Calculations on the reaction Si-C + H2 → Si-H + H-C of one molecule with one Si-C bond in hydrogenated amorphous silicon carbonitride (SiCN:H) with 21% H (modelled as Si46N32C26H28) (at one 1.91 Å bond picked as typical, with the attacked Si bonded to 2 N and 2 C, and the leaving C to 1 H and 3 Si at angles of 97°, 112° and 127° to the bond) with r2SCAN+rVV10 (remark: the glass is a bond-switching model; this glass's gap and easiest reactions may be those of defects) yield a ZPVE contribution to the reactant-complex energy (w.r.t. the infinitely separated molecule and glass) of 0.06 eV and a ZPVE contribution to the reaction energy ΔEr (w.r.t. the gas-phase reactant and guest-free glass) of 0.31 eV.
Calculations on the reaction Ge-Se + NH3 → Ge-NH2 + H-Se of one molecule with one Ge-Se bond in amorphous GeSe (at one 2.51 Å bond picked for a low product, with the attacked Ge bonded to 3 Se, and the leaving Se to 2 Ge at an angle of 101° to the bond) with r2SCAN+rVV10 (remark: a learned potential made the glass) yield a ZPVE contribution to the reactant-complex energy (w.r.t. the infinitely separated molecule and glass) of 0.12 eV.
Calculations on the reaction Ge-Se + H2S → Ge-SH + H-Se of one molecule with one Ge-Se bond in glassy GeSe2 (at one 2.38 Å bond picked for a low product, with the attacked Ge bonded to 4 Se, and the leaving Se to 2 Ge at an angle of 81° to the bond) with r2SCAN+rVV10 (remark: a learned potential made the glass) yield a ZPVE contribution to the reactant-complex energy (w.r.t. the infinitely separated molecule and glass) of 0.05 eV, a zero-point energy (ZPE) contribution to the transition state energy, referenced to the isolated molecule and the empty glass of 0.02 eV and a ZPVE contribution to the reaction energy ΔEr (w.r.t. the gas-phase reactant and guest-free glass) of 0.03 eV.
With r2SCAN+rVV10, we obtain for the reaction Al-O + H2 → Al-H + H-O of one molecule with one Al-O bond in amorphous Zr2Al2O7 (at one 1.73 Å bond picked as typical, with the attacked Al bonded to 4 O, and the leaving O to 2 Al and 1 Zr at angles of 117° and 130° to the bond) (remark: a learned potential made the glass; other bonds change too) a ZPVE contribution to the reactant-complex energy (w.r.t. the infinitely separated molecule and glass) of 0.23 eV.